Compound, Functional, Ideal work of separation [J/m²], Shortest interatomic distance across the interface [Å], Interface dipole potential step [eV]
tetragonal CdSnAs2 (110) grown on tetragonal ZnSnAs2 (110), r2SCAN+rVV10, 1.47, 2.46, -0.07